intermetallic Pd4Cu3Ga (space group I4/mmm, No. 139), C_{i}^0 center, supercell of 32 atoms / DFT (PBEsol) / density of states within about 0.4 eV of the Fermi energy 0.363 states/eV per atom
K3TaSeTe3 (space group R3m, No. 160), Sn_{Ta} center, 1-in-4 replacement / DFT (r2SCAN) / unit cell dimension a 12.12 angstrom / c 7.128 angstrom / average distance from the dopant site to its 4 nearest neighbors 2.727 angstrom / lattice volume change on a per-atom basis -0.738 %
LuF3 (lutetium fluoride) (space group Pm-3m, No. 221), F_{i}^0 center, 32-atom host supercell, Lu-rich regime / hybrid DFT (HSE06) / defect formation enthalpy ΔH_f 6.37 eV
intermetallic Hf2CoNi6, (001) thin film, ~12 Å thick, indexed on the ordered crystal's axes / DFT (r2SCAN) (remark: doubtful) / work function 4.87 eV
CsPb2F5 (cesium lead fluoride) (space group I4/mmm, No. 139) / HSEsol / computed electronic band gap 4.81 eV
TiP2O6F2 (space group P-3) / rVV10 / lowest zone-center optical phonon frequency (negative if imaginary) 77.07 cm⁻¹
intermetallic Ti3Mn3Cr2 (space group R-3m, No. 166) / DFT (PBEsol) / density of states within about 0.4 eV of the Fermi energy 0.995 states/eV per atom / enthalpy of mixing ΔH_mix from the Im-3m end members Ti3Cr5 and Ti3Mn5 -65.06 meV/atom
intermetallic Ru4Ir (10-11) surface (space group R-3m, No. 166), 9.2 Å thick film / WC / density of states within about 0.2 eV of the Fermi energy 1.302 states/eV per atom
intermetallic Sr3PdSn3Bi2 (10-10) surface (space group P-62m, No. 189), 14.1 Å thick film / BEEF-vdW (remark: doubtful) / work function 3.23 eV
MnAlSi (manganese aluminum silicide) (space group P4/nmm, No. 129), (001) surface, 17.1 Å thick film / DFT (PBEsol) / density of states within about 0.2 eV of the Fermi energy 0.640 states/eV per atom / spin polarization near E_F -36.57 % / largest atomic spin magnetic moment 1.630 Bohr magnetons
RbLi2YCl6 (space group R-3), neutral Li vacancy, 40-atom cell / DFT (PBEsol) / total spin magnetic moment of the cell 1 Bohr magnetons / largest atomic spin magnetic moment 0.085 Bohr magnetons
Mg2MnGaN4 (magnesium manganese gallium nitride) (space group Pmn21, No. 31) / PET-OMat-S (machine-learned potential) / lowest zone-center optical phonon frequency (negative if imaginary) 114.9 cm⁻¹
cubic Co3O4, Li_{i}^0 center, supercell of 28 atoms / PBEsol0 / total spin magnetic moment of the cell 1 Bohr magnetons / largest atomic spin magnetic moment 2.511 Bohr magnetons
ZrSn2Se6 (zirconium tin selenide), freestanding sheet / DFT (LDA) / EA 6.08 eV
Nb3Si2 (niobium silicide) (space group P4/mbm, No. 127), Pt_{Si} center, 1-in-12 replacement / vdW-DF-cx (remark: doubtful: it includes the strain energy of another functional's geometry) / substitution energy E_sub 0.19 eV
Na2CoS2 (sodium cobalt sulfide) (space group Ibam, No. 72), Sb_{S} center, 1-in-12 replacement / DFT (LDA) / density of states within about 0.4 eV of the Fermi energy 0.741 states/eV per atom / spin polarization near E_F -17.75 % / total spin magnetic moment of the cell 10.25 Bohr magnetons / largest atomic spin magnetic moment 1.734 Bohr magnetons